Calculated properties

- bare, unpassivated (100) TiN, surface N atom (bonded to 5 Ti, and to Si of the adsorbate; 0.3 Å above the adsorbate-free surface's top heavy atom) beside intact adsorbed Si2Cl6, at a coverage of 0.86/nm²: r2SCAN+rVV10 (remark: partly dissociated, with a bond stretched by over 18%) shortest N–Ti bond 2.22 angstrom, longest N–Ti bond 2.40 angstrom, N(surface)-Si(adsorbate) bond distance 1.84 angstrom